DFT results

AlGeP (P3m1) | r²SCAN | mean phonon frequency (Al): 302 cm-1 | mean phonon frequency (Ge): 195 cm-1 | mean phonon frequency (P): 301 cm-1
Ca2BrClF2 (P4mm) | r2SCAN+rVV10 | mean phonon frequency (Ca): 198 cm-1 | mean phonon frequency (Br): 109 cm-1 | mean phonon frequency (Cl): 161 cm-1 | mean phonon frequency (F): 284 cm-1
NpAm6O12 (R-3) | r²SCAN | mean phonon frequency (Np): 162 cm-1 | mean phonon frequency (Am): 109 cm-1 | mean phonon frequency (O): 345 cm-1
CuGa2Cl8 (P21/c) | r2SCAN+rVV10 | mean phonon frequency (Cu): 147 cm-1 | mean phonon frequency (Ga): 191 cm-1 | mean phonon frequency (Cl): 180 cm-1
Pd3As2S8 (P-3m1) | r2SCAN+rVV10 | mean phonon frequency (Pd): 155 cm-1 | mean phonon frequency (As): 216 cm-1 | mean phonon frequency (S): 255 cm-1
BaAlGeF (P4/nmm) | r²SCAN | mean phonon frequency (Ba): 97 cm-1 | mean phonon frequency (Al): 243 cm-1 | mean phonon frequency (Ge): 146 cm-1 | mean phonon frequency (F): 228 cm-1
La2Mo3O12 (C2/c) | r²SCAN | mean phonon frequency (La): 127 cm-1 | mean phonon frequency (Mo): 284 cm-1 | mean phonon frequency (O): 427 cm-1
MgMnGe2O6 (C2/c) | r2SCAN+U | mean phonon frequency (Mg): 302 cm-1 | mean phonon frequency (Mn): 200 cm-1 | mean phonon frequency (Ge): 295 cm-1 | mean phonon frequency (O): 472 cm-1
spinel CuIn5S8 | r²SCAN | mean phonon frequency (Cu): 97 cm-1 | mean phonon frequency (In): 119 cm-1 | mean phonon frequency (S): 245 cm-1
Ba3MgPtO6 (R-3c) | r²SCAN | mean phonon frequency (Ba): 112 cm-1 | mean phonon frequency (Mg): 286 cm-1 | mean phonon frequency (Pt): 190 cm-1 | mean phonon frequency (O): 382 cm-1
CaNiRuO6 (C2) | r2SCAN+U | mean phonon frequency (Ca): 185 cm-1 | mean phonon frequency (Ni): 347 cm-1 | mean phonon frequency (Ru): 233 cm-1 | mean phonon frequency (O): 438 cm-1
Ag2NiGeS4 (P1) | r²SCAN | mean phonon frequency (Ag): 70 cm-1 | mean phonon frequency (Ni): 168 cm-1 | mean phonon frequency (Ge): 200 cm-1 | mean phonon frequency (S): 255 cm-1
RbZn4As2P (P4/mmm) | r²SCAN | mean phonon frequency: 133 cm-1 | Debye temperature of the mean phonon frequency: 255 K | widest phonon gap: 0 cm-1 | zero point energy: 24.7 meV/atom | isochoric specific heat at 298 K: 0.362 J/(g K)
ZnMnO(PO4) (C2/c) | r2SCAN+U | mean phonon frequency (Zn): 158 cm-1 | mean phonon frequency (Mn): 280 cm-1 | mean phonon frequency (P): 629 cm-1 | mean phonon frequency (O): 496 cm-1
Y3Sb5O12 (I-43m) | r²SCAN | mean phonon frequency (Y): 180 cm-1 | mean phonon frequency (Sb): 168 cm-1 | mean phonon frequency (O): 407 cm-1
NaAlTe2 (I4/mcm) | r2SCAN+rVV10 | mean phonon frequency (Na): 93 cm-1 | mean phonon frequency (Al): 275 cm-1 | mean phonon frequency (Te): 95 cm-1
YOF (P21/c) | r²SCAN | mean phonon frequency (Y): 206 cm-1 | mean phonon frequency (O): 434 cm-1 | mean phonon frequency (F): 257 cm-1
CsUO2(NO3)3 (R-3c) | r²SCAN | mean phonon frequency (Cs): 55 cm-1 | mean phonon frequency (U): 135 cm-1 | mean phonon frequency (N): 926 cm-1 | mean phonon frequency (O): 460 cm-1
Ta2Ni3S8 (Pbam) | r²SCAN | mean phonon frequency (Ni): 225 cm-1 | mean phonon frequency (Ta): 150 cm-1 | mean phonon frequency (S): 294 cm-1
AgCuIn2Se4 (I-4) | r2SCAN+rVV10 | mean phonon frequency: 130 cm-1 | Debye temperature of the mean phonon frequency: 250 K | widest phonon gap: 20 cm-1 | zero point energy: 24.2 meV/atom | isochoric specific heat at 298 K: 0.267 J/(g K)
Cu3NbTe2S2 (Cmm2) | r²SCAN | mean phonon frequency (Cu): 129 cm-1 | mean phonon frequency (Nb): 224 cm-1 | mean phonon frequency (Te): 120 cm-1 | mean phonon frequency (S): 264 cm-1
BaAlSiH (P3m1) | r²SCAN | mean phonon frequency (Ba): 91 cm-1 | mean phonon frequency (Al): 270 cm-1 | mean phonon frequency (Si): 247 cm-1 | mean phonon frequency (H): 1023 cm-1
monoclinic CaGe2O5 | r²SCAN | mean phonon frequency (Ca): 217 cm-1 | mean phonon frequency (Ge): 293 cm-1 | mean phonon frequency (O): 482 cm-1
BaSrMgP2 (Cmc21) | r2SCAN+rVV10 | mean phonon frequency (Ba): 82 cm-1 | mean phonon frequency (Sr): 121 cm-1 | mean phonon frequency (Mg): 237 cm-1 | mean phonon frequency (P): 218 cm-1